HSE06 gives TaRh3Co3Al in Amm2 (applied [001]–[010] shear of +1.5%) a density of states N(E) averaged over approximately E_F ± 0.2 eV of 0.482 states/eV per atom, a ΔE vs. the undeformed cell of 1.122 meV/atom and a tangential stress of 1.870 GPa. LDA predicts that C7H5As in Pc (remark: doubtful: it includes the strain energy of another functional's geometry) has a formation energy of 0.3 eV/atom. r2SCAN+D3(BJ) predicts that C10H10O4Te2 in P-1 has a reciprocal of the direction-averaged inverse hole effective mass of 1.190 m_e. HSE06 predicts that a sheet of Zr2S3Se has an electron effective mass m* of 0.46 m_e. PBEsol predicts that Na8Mo2N4SO3 in P1 (P = 2.5 GPa) has a volume of 15 A^3/atom. HSE06 predicts that Rb2LiAsF6 in Fm-3m (-2.4% uniaxial strain along [001]) has a ρ_calc of 4.068 g/cm^3, an average nearest-neighbor distance of 2.240 Å, a shortest As nearest-neighbour distance of 2.060 Å, a d_max from As to its first coordination shell of 2.060 Å and an average strain perpendicular to the loading direction of 1.113 %. HSE06 gives LuIn3C3 in P63/mmc an electron effective mass m* of 0.11 m_e. r2SCAN gives Ba3Mg3In2Ga in P-62m (under biaxial strain of +1% in the (11-20) plane) a density of states N(E) averaged over approximately E_F ± 0.2 eV of 0.861 states/eV per atom, a ΔE vs. the undeformed cell of 0.752 meV/atom and a ⟨σ_∥⟩ (tension positive) of 0.423 GPa. PBEsol gives CdBe2HgSe4 in I-42m a reciprocal of the direction-averaged inverse hole effective mass of 0.224 m_e. r2SCAN predicts that Sn3Ge3Pb2 in R3m has a formation energy of 0.1 eV/atom. OFR2 gives Al5N2PAs2 in R3m a density of states N(E) averaged over approximately E_F ± 0.2 eV of 0.050 states/eV per atom. N12 predicts that LiBa2AuAs2 in P-6m2 has a c33 of 63.61 GPa, a c44 of 28.00 GPa, a Hill-averaged Poisson ratio of 0.229, a longitudinal sound velocity v_l (polycrystalline) of 3.602 km s⁻¹, a v_t (polycrystal) of 2.137 km s⁻¹ and an elastic-constant Debye temperature T_D of 236.1 K. r2SCAN gives CdSc2SnO6 in R3 (+1% uniaxial strain along [0001]) an average strain perpendicular to the loading direction of -0.255 %. HSE06 predicts that rhombohedral BaBiO3 ([0001] axis strained uniaxially by -3%) has an average strain perpendicular to the loading direction of 0.806 %. r2SCAN predicts that U2Fe3Al in P63/mmc (remark: doubtful; without LO-TO splitting) has an ω_max(Γ) of 386 cm⁻¹. r2SCAN predicts that LaCe2In2 in Imm2 (ε = +1.6% along [100], all other strain components zero) has a density of states N(E) averaged over approximately E_F ± 0.2 eV of 1.111 states/eV per atom, an electron spin polarization in an energy window around E_F of 50.13 % and a maximum local spin moment of 0.951 μ_B.